Simulation summary

- surface reaction Al(CH$_{3}$CH(CH$_{2}$)CH$_{3}$)3(ads) + ScI$_{3}$(ads) → Al(CH$_{3}$CH(CH$_{2}$)CH$_{3}$)3I(ads) + ScI$_{2}$(ads) on Al/Sc-terminated Al$_{3}$Sc(111): harmonic transition-state theory on optB88-vdW//rev-vdW-DF2 (remark: the same calculation in rev-vdW-DF2 missed its lab check on barriers; no saddle, and the path may rise further) log10 of the forward rate constant in s⁻¹ (200 °C, per site at unit coverages) 2.2, log10 of the forward rate constant in s⁻¹ (300 °C, per site at unit coverages) 4.2, log10 of the forward rate constant in s⁻¹ (400 °C, per site at unit coverages) 5.6
- bare (010) surface of NiSi (space group Pnma, b < a and b < c), O atom (in OH; bonded to H, and to Si of the surface; donating an H bond to O) of reacted H2O2 (split into 2 × OH (on Si)), at a coverage of 0.89/nm²: RPBE ΔSCF on r2SCAN+rVV10 geometries (remark: not checked against measurements; the thin slab distorts; the surface is metastable, as it has a lower form; other products may be lower) core-level O 1s binding-energy shift (relative to O bonded to H and O in gaseous H2O2, after adding the adsorbate-free surface's work function) -5.16 eV
- gas-phase reaction AlCl2(acac) → AlCl(acac) + Cl, acac: acetylacetonato: PBE0-D3(BJ) Al-Cl distance to the leaving ligand in the reactant 2.100 Å, total Wiberg-Mayer bond order to the leaving ligand 0.88, relaxed force constant of the bond that breaks 244 N/m, Bader charge on the leaving ligand in the reactant -0.83 e, electronic dissociation energy to unrelaxed fragments 524 kJ/mol
- reaction Mo((CH3)3CN)2* → Mo(CH3C(CH2)(CH3)N)((CH3)3CN)* + H* on Mo(111): optB88-vdW//rev-vdW-DF2 (remark: the same calculation in rev-vdW-DF2 missed its lab check) activation barrier from the adsorbed reactant 0.82 eV
- H-terminated 4H-SiC(11-20) (apart from the reaction site), band of the Si-H stretch of SiH bonded to three C (mixed with the Si-H stretch of SiH3 bonded to C; the lower in wavenumber of 2 such; 2 modes per cell) at the reacting site after the step SiH4(g) → SiH3* + H* (at two bonded surface atoms (bare Si and bare C)), 1.1 nm² per periodic cell: DFT-PBEsol (remark: not checked against measurements; the product may have lower forms; rough, from few k-points) infrared intensity (per cell, summed over both in-plane directions) 71 km/mol
- step in which adsorbed Rh(C$_{2}$H$_{5}$)(CO)$_{2}$ and adsorbed H react to give adsorbed Rh(CO)$_{2}$ and adsorbed C$_{2}$H$_{6}$ on Al/Rh-terminated RhAl(110): rev-vdW-DF2 (remark: this method missed its lab check) activation barrier from the separately adsorbed reactants 0.53 eV
- the reaction CH3C(CH3)(O)N* → CH3C(CH3)N* + O* on Cu(111): harmonic transition-state theory on rev-vdW-DF2 (remark: this method missed its lab check on barriers) log10 of the forward rate constant in s⁻¹ (200 °C) 11.4, log10 of the forward rate constant in s⁻¹ (300 °C) 11.7, log10 of the forward rate constant in s⁻¹ (400 °C) 12.0, log10 of the backward rate constant in s⁻¹ (300 °C, per site at unit coverages) 4.7
- a-In-Ga-O (cation ratio In:Ga = 3:1), O atom (bonded to 3 Ga; 2.76 Å from the defect) at interstitial H (charge -1; as H on metal; nearest metals In at 1.8 Å, In at 2.0 Å, Ga at 3.3 Å, Ga at 3.4 Å and Ga at 3.5 Å): HSE06 on r2SCAN geometries (remark: such values missed their lab check; a learned potential made the glass; usually not the lowest form at this charge; includes a lasting rearrangement of the glass) quadrupole coupling C_Q of ¹⁷O 5.45 MHz
- O diffusion along the Σ3 (111)[1-10] symmetric tilt grain boundary in fcc Al: RPBE (remark: the same calculation in r2SCAN missed its lab check) migration barrier of the interstitial O (along [1-10]) 0.76 eV, migration barrier of the interstitial O (along [11-2]) 0.76 eV
- clean TiN(100) surface, tetrakis(ethylmethylamido)hafnium adsorbed, in-plane cell area 1.16 nm²: transition-state theory on optB88-vdW//r2SCAN+rVV10 (remark: not checked against measurements; crowded by its periodic images) Arrhenius activation energy of molecular desorption (250 °C) 2.58 eV, log10 of the rate constant of molecular desorption in s⁻¹ (150 °C) -6.0, log10 of the rate constant of molecular desorption in s⁻¹ (250 °C) -0.1, log10 of the rate constant of molecular desorption in s⁻¹ (350 °C) 3.9, log10 of the rate constant of molecular desorption in s⁻¹ (450 °C) 6.7
- a free-standing (101) film of 12 cation layers cut from polar orthorhombic (Pca21) HfO2, polar axis c, bare: r2SCAN+rVV10 (remark: not checked against measurements; it may have no barrier to the lower form; only metastable) spacing between cation layers 1 and 2 (counted from the polarization's positive face) 1.358 Å, spacing between cation layers 2 and 3 (counted from the polarization's positive face) 2.025 Å, spacing between cation layers 3 and 4 (counted from the polarization's positive face) 1.760 Å, spacing between cation layers 4 and 5 (counted from the polarization's positive face) 1.846 Å, spacing between cation layers 5 and 6 (counted from the polarization's positive face) 1.831 Å, spacing between cation layers 6 and 7 (counted from the polarization's positive face) 1.839 Å
- a shorted capacitor of wurtzite Al0.67Sc0.33N (0001) between Al(111) electrodes, 8 cation planes thick, ordered alloy with zigzag chains of the rarer cation, fcc Al strained to fit the film, abrupt single-domain model, with 2/3 N added for each outermost cation at its top interface, at the top electrode: r2SCAN+rVV10 (remark: this method missed its lab check; an electrode reconstructed; includes any change in the interface's bonding) change in the electron barrier on polarization switching (pointing away from the electrode minus toward it) -0.01 eV, change in the electron barrier on polarization switching (pointing away from the electrode minus toward it, scaled to a thick film) -0.01 eV, effective screening length -0.001 Å